First-principles data

Formula, Space group, System, Functional, Result
orthorhombic PdK2TeSe, Imm2, -, r2SCAN+rVV10, "mh* (∥ c) 0.37 mₑ; m*h,a 1.2 mₑ; mh* (∥ b) 29 mₑ"
orthorhombic Al2PtSr, Cmcm, -, r2SCAN meta-GGA, "optical dielectric constant (real part, 633 nm) -5.4; optical dielectric constant (imaginary part, 633 nm) 11"
triclinic C10H9ClO3, P-1, -, r2SCAN with spin–orbit coupling, r²SCAN energy gap with spin-orbit interaction 2.35 eV
tetragonal GaNb5P2, I4/mcm, -, r2SCAN meta-GGA, ρλ product along the least favorable axis 15.8 ×10⁻¹⁶ Ω m²
tetragonal Rh5HfP, P4/mmm, -, r2SCAN meta-GGA, bare Drude plasma energy 4.77 eV; lowest of the three principal unscreened plasma energies 4.67 eV; ħω of the lowest plasmon 16.70 eV; solar absorptance at zero transmittance 41 %; T_vis of a 10 nm film 21 %; spectral width of the indefinite-permittivity range 0.00 eV
NaSrAlH6, F-43m, -, r2SCAN meta-GGA, number of electrons in occupied 3p states per Al atom 2.4; band center ε_3p − E_VBM of occupied Al states -3.36 eV; number of electrons in occupied 1s states per H atom 1.4; band center ε_1s − E_VBM of occupied H states -2.53 eV
rhombohedral CoFe8Zr3, R3m, -, r2SCAN meta-GGA, total magnetic moment per atom 1.5 μ_B/atom
hexagonal Cu6La2Si3, P-62m, -, r2SCAN meta-GGA, rigidity modulus 37.1 GPa; Young's modulus E 99.0 GPa; Poisson's ratio 0.34; theoretical density 6.53 g cm⁻³; K 100 GPa; universal elastic anisotropy (AU) 0.05
orthorhombic HgCsF5, Imma, -, r2SCAN meta-GGA, volume 21 Å3/atom
orthorhombic Ga3Mg5, Fmmm, -, r2SCAN meta-GGA, wavelength of the dip in reflectivity 740 nm; R at the reflectance dip 76 %
rhombohedral hafnium tin carbide, R-3m, -, r2SCAN meta-GGA, volume-normalised absorption cross-section of a small spherical particle in water over 400–700 nm 14 μm²/μm³; volume-normalised absorption cross-section of a small spherical particle in water over 700–1350 nm 6.8 μm²/μm³
trigonal ZnHgSrF6, P-31c, -, r2SCAN meta-GGA, me* 0.68 mₑ
orthorhombic NiCoSc2, Amm2, -, r2SCAN meta-GGA, plasma frequency ωp 2.39 eV; square root of the mean-square Fermi velocity 2.13 ×10⁵ m/s; λ × ρ0 21.8 ×10⁻¹⁶ Ω m²; smallest intraband plasma frequency 1.55 eV; max. plasma freq. 3.01 eV; product of bulk resistivity and mean free path (ρ0λ) along the optimal axis 16.0 ×10⁻¹⁶ Ω m²
CrSnSe3, R-3, -, r2SCAN+rVV10 shifted to the HSE06 gap, long-wavelength refractive index 3.33; high-frequency relative permittivity 11.1; refractive index at 589 nm 3.94; zero-frequency electronic birefringence Δn(0) 0.424; 589 nm birefringence 0.122; optical absorption edge at 1 μm⁻¹ (direct transitions only) 1.46 eV
orthorhombic SnAc2S5, Pbam, 119Sn Mössbauer resonance, r2SCAN meta-GGA, Sn Mössbauer isomer shift with respect to CaSnO3 or SnO2 1.32 mm/s; quadrupole splitting (QS) at the Sn site -0.45 mm/s; Vzz at the Sn nucleus 4.99 ×10²¹ V/m²; ηQ(Sn) 0.80
monoclinic Pa2CoCeO8, P2/m, -, r2SCAN+U shifted to the HSE06 gap, long-wavelength refractive index 2.29; high-frequency relative permittivity 5.24; refractive index at 589 nm 2.38; zero-frequency electronic birefringence Δn(0) 0.048; 589 nm birefringence 0.064; Abbe number 16